dissociation of adsorbed Mo(CH3NCH2) into Mo* and CH3NCH2* on Mo(321) was studied in rev-vdW-DF2 (remark: an earlier saddle may be higher), where its Mo-C separation at the saddle point for the dissociating bond equals 3.19 angstrom, its transition-state imaginary-mode wavenumber with immobile slab atoms, sign dropped equals 109 cm⁻¹, its net Bader charge of the adsorbate at the transition state equals -0.93 e and its ZPE correction to the forward barrier equals -0.04 eV.